DFT results

## pristine (111) facet of Ir, ordered monolayer of the phosphonic acid C2H7O3P (R-PO(OH)2 → RPO3H* + ½ H2, R = ethyl), 3.93 molecules per square nanometre, with 1 in the computational cell
r²SCAN+rVV10 on rev-vdW-DF2 geometries results
remark: not checked against measurements
bare-substrate work function: 5.64 eV

## pristine (111) facet of Au, ordered monolayer of the amine C4H11N (R-NH2 → RNH2*, R = butyl), 5.49 molecules per square nanometre, with 2 in the computational cell
r²SCAN+rVV10 on rev-vdW-DF2 geometries results
remark: not checked against measurements; without the herringbone reconstruction
bare-substrate work function: 5.28 eV

## bare (110)-oriented RuAl surface, ordered monolayer of the carboxylic acid C13H26O2 (R-COOH → RCOO* + ½ H2, R = dodecyl), 5.32 molecules per square nanometre, with 2 in the computational cell
optB88-vdW on rev-vdW-DF2 geometries results
remark: not checked against measurements; r2SCAN+rVV10's magnetism here may be an artefact; noisy by about 0.05 eV
bare-substrate work function: 4.91 eV

## pristine (111) facet of Al, ordered monolayer of the sulfonic acid C12H26O3S (R-SO3H → RSO3* + ½ H2, R = dodecyl), 3.63 molecules per square nanometre, with 1 in the computational cell
BEEF-vdW on rev-vdW-DF2 geometries results
remark: not checked against measurements
bare-substrate work function: 4.28 eV

## bare (100)-oriented TiN surface, ordered monolayer of the sulfonic acid C6H6O3S (R-SO3H → RSO3* + ½ H2, R = phenyl), 3.2 molecules per square nanometre, with 2 in the computational cell
optB88-vdW on rev-vdW-DF2 geometries results
remark: not checked against measurements; noisy by about 0.05 eV
bare-substrate work function: 3.19 eV

## pristine (110) facet of Mo, ordered monolayer of C6H6O (R-OH → RO* + ½ H2, R = phenyl), 3.58 molecules per square nanometre, with 1 in the computational cell
r²SCAN+rVV10 on rev-vdW-DF2 geometries results
remark: not checked against measurements
bare-substrate work function: 4.76 eV

## pristine (0001) facet of Ti, ordered monolayer of the carboxylic acid C5H10O2 (R-COOH → RCOO* + ½ H2, R = butyl), 3.85 molecules per square nanometre, with 2 in the computational cell
rev-vdW-DF2 results
remark: not checked against measurements; r2SCAN+rVV10's magnetism here may be an artefact
bare-substrate work function: 4.58 eV

## bare Ta(110), ordered monolayer of the thiol C6HF5S (R-SH → RS* + ½ H2, R = pentafluorophenyl), 3.26 molecules per nm², 2 per cell
BEEF-vdW on rev-vdW-DF2 geometries results
remark: not checked against measurements
bare-substrate work function: 5.01 eV

## pristine (111) facet of Ni, ordered monolayer of the phosphonic acid C11H23O3P (R-PO(OH)2 → RPO3H* + ½ H2, R = undec-10-enyl), 3.85 molecules per square nanometre, with 1 in the computational cell
optB88-vdW on rev-vdW-DF2 geometries results
remark: not checked against measurements; noisy by about 0.05 eV
bare-substrate work function: 5.39 eV

## pristine (0001) facet of Re, ordered monolayer of the thiol C6H6S (R-SH → RS* + ½ H2, R = phenyl), 4.36 molecules per square nanometre, with 2 in the computational cell
optB88-vdW on rev-vdW-DF2 geometries results
remark: not checked against measurements; noisy by about 0.05 eV
bare-substrate work function: 5.26 eV

## bare CoSi2(111), ending in a Si-Co-Si trilayer, ordered monolayer of the carboxylic acid C5H10O2 (R-COOH → RCOO* + ½ H2, R = butyl), 5.47 molecules per nm², 2 per cell
optB88-vdW on rev-vdW-DF2 geometries results
remark: not checked against measurements; noisy by about 0.05 eV
bare-substrate work function: 5.31 eV

## pristine (110) facet of Nb, ordered monolayer of the phosphonic acid C4H11O3P (R-PO(OH)2 → RPO3H* + ½ H2, R = butyl), 4.34 molecules per square nanometre, with 1 in the computational cell
optB88-vdW on rev-vdW-DF2 geometries results
remark: not checked against measurements; noisy by about 0.05 eV
bare-substrate work function: 4.71 eV